DFT results

Q: What does PBE+U give for triclinic gadolinium bromotungstate (GdWO₄Br) [No. 2]?
A: The net moment is 1.00 μB/atom.